First-principles data

In2Te (No. 164) / PBEsol / minimum optical phonon frequency ω_min at the Γ point (imaginary modes negative) 79.42 1/cm
MgCdBe4Te6 (No. 156) / SevenNet-0 (machine-learned potential) / minimum optical phonon frequency ω_min at the Γ point (imaginary modes negative) 20.34 1/cm
YInO2S (No. 99) / r2SCAN / minimum optical phonon frequency ω_min at the Γ point (imaginary modes negative) 124.7 1/cm / direction-averaged lattice contribution to the thermal conductivity at room temperature 11.76 W/m-K / κ_L (⊥ c, 300 K) 13.42 W/m-K / phonon thermal conductivity along the c-axis at room temperature 8.438 W/m-K / κ_l,avg (300 K, no isotope scattering) 11.79 W/m-K
K3HF2 (No. 164) / PBEsol / minimum optical phonon frequency ω_min at the Γ point (imaginary modes negative) 81.24 1/cm
HfS3 (P21/m), +3% uniaxial strain along [100] / r2SCAN+D3(BJ) / minimum optical phonon frequency ω_min at the Γ point (imaginary modes negative) 65.35 1/cm
Ni6AgSb (P-6m2), on the lattice of Ni6InSb / SevenNet-l3i5 (machine-learned potential) / minimum optical phonon frequency ω_min at the Γ point (imaginary modes negative) 87.18 1/cm
WO3 (No. 113), +1.5% (001) biaxial strain, out-of-plane dimension fixed / r2SCAN / minimum optical phonon frequency ω_min at the Γ point (imaginary modes negative) 64.66 1/cm
CsRb2KH4 (P4/mmm) / r2SCAN / minimum optical phonon frequency ω_min at the Γ point (imaginary modes negative) 39.24 1/cm
K4H2ClBr (No. 10), +3% (001) biaxial strain, out-of-plane dimension fixed / r2SCAN / minimum optical phonon frequency ω_min at the Γ point (imaginary modes negative) 53.57 1/cm
SiCl4 (I-42m) / LDA / minimum optical phonon frequency ω_min at the Γ point (imaginary modes negative) 67.37 1/cm
Sr2ZnS2F2 (No. 115) / PBEsol / minimum optical phonon frequency ω_min at the Γ point (imaginary modes negative) 89.77 1/cm / mean clamped-ion dielectric constant 4.467 / long-wavelength refractive index n_∞ averaged over polarisation directions 2.114 / n_e − n_o -0.193
In5NP4 (No. 160) / GFN1-xTB (tight binding) / minimum optical phonon frequency ω_min at the Γ point (imaginary modes negative) 31.55 1/cm
cubic Rb2KGaF6 / PBEsol / minimum optical phonon frequency ω_min at the Γ point (imaginary modes negative) -56.35 1/cm
LuAsO4 (No. 125) / PBEsol / minimum optical phonon frequency ω_min at the Γ point (imaginary modes negative) 108.7 1/cm / mean clamped-ion dielectric constant 4.267 / long-wavelength refractive index n_∞ averaged over polarisation directions 2.066 / n_e − n_o 0.039
SrGeO2 (No. 59) / MACE-MPA-0 (machine-learned potential) (remark: doubtful: it relaxed to a cell whose proportions differ from the given one's by over 8%) / minimum optical phonon frequency ω_min at the Γ point (imaginary modes negative) 51.41 1/cm
CoBr3 (C2/m) / rVV10 / minimum optical phonon frequency ω_min at the Γ point (imaginary modes negative) 75.42 1/cm